Computed values

Compound  Space group  Case  Theory  Result  expt.
HfC  P6_3/mmc, hexagonal  -  PBEsol  theoretical density 10.83 g/cm³; average distance from each atom to its closest neighbor 2.209 Å; unit-cell edge length a 3.826 Å; c-axis lattice parameter 4.607 Å; average of the 4 shortest interatomic distances from the Hf site 2.233 Å  HfC (NaCl type, Fm-3m): density 12.52 g/cm³ (X-ray)
rock salt SnSe  -  -1.5% uniaxial strain along [001]  PBEsol  theoretical density 6.354 g/cm³; average distance from each atom to its closest neighbor 2.924 Å; minimum distance from Sn to its nearest neighbors 2.924 Å; maximum first-shell bond length around tin 2.972 Å; mean strain normal to the load axis 0.106 %  unstrained SnSe (Pnma): density 6.179 g/cm³ (273 K)
TaNbW2  C2/m  C2/m order with 44% unlike pairs  PBEsol  theoretical density 16.16 g/cm³; average distance from each atom to its closest neighbor 2.757 Å; unit-cell edge length a 5.582 Å; b 9.049 Å; c-axis lattice parameter 5.532 Å; interaxial angle β in the conventional cell 109.4 °  -
DyYN2  P4/mmm  -  PBEsol  theoretical density 8.193 g/cm³; average distance from each atom to its closest neighbor 2.418 Å; unit-cell edge length a 3.422 Å; c-axis lattice parameter 4.836 Å; average of the 6 shortest interatomic distances from the Dy site 2.419 Å  -
HfZrGa6  I4mm, tetragonal  -  PBEsol  theoretical density 8.618 g/cm³; average distance from each atom to its closest neighbor 2.772 Å; unit-cell edge length a 3.920 Å; c-axis lattice parameter 17.26 Å; average of the 12 shortest interatomic distances from the Ga site 2.867 Å  -
BeNi  Pm-3m, cubic  -1.6% biaxial strain in the (001) plane  PBEsol  theoretical density 6.552 g/cm³; average distance from each atom to its closest neighbor 2.235 Å; minimum distance from Be to its nearest neighbors 2.235 Å; maximum first-shell bond length around beryllium 2.235 Å; strain component in the direction normal to (001) 2.754 %  unstrained BeNi (B2, Pm-3m): density 6.25 g/cm³
elpasolite Cs2LiLaCl6  -  -  PBE  theoretical density 3.252 g/cm³; average distance from each atom to its closest neighbor 2.894 Å; unit-cell edge length a 10.84 Å; average of the 6 shortest interatomic distances from the La site 2.781 Å  a = 10.724 Å (elpasolite (cubic K2NaAlF6 type), powder X-ray diffraction); Cs2LiLaCl6 (elpasolite, Fm-3m): density 3.3 g/cm³ (single crystal, Ce-doped)
LaNbO4  Cmmm, orthorhombic  -  PBE  theoretical density 5.469 g/cm³; average distance from each atom to its closest neighbor 2.062 Å; unit-cell edge length a 7.261 Å; b 7.472 Å; c-axis lattice parameter 3.311 Å; average of the 6 shortest interatomic distances from the La site 2.397 Å  LaNbO4 (monoclinic, C2/c): density 5.906 g/cm³ (powder, X-ray density, XRD unit cell)
YSc2Al2P5  R3m, rhombohedral  -  PBE  theoretical density 3.470 g/cm³; average distance from each atom to its closest neighbor 2.606 Å; unit-cell edge length a 3.743 Å; c-axis lattice parameter 45.86 Å; average of the 6 shortest interatomic distances from the P site 2.650 Å  -
SnZn3O4  P3m1  -  PBEsol  theoretical density 5.995 g/cm³; average distance from each atom to its closest neighbor 2.026 Å; unit-cell edge length a 3.257 Å; c-axis lattice parameter 22.85 Å; average of the 4 shortest interatomic distances from the Sn site 2.296 Å  -
InMn2AlSn2  P4mm  spins alternating (110) planes  PBE  theoretical density 6.846 g/cm³; average distance from each atom to its closest neighbor 2.742 Å  -
GaAl2P3  P3m1, trigonal  -  PBEsol  theoretical density 2.946 g/cm³; average distance from each atom to its closest neighbor 2.363 Å; unit-cell edge length a 3.861 Å; c-axis lattice parameter 9.457 Å; average of the 4 shortest interatomic distances from the Ga site 2.362 Å  -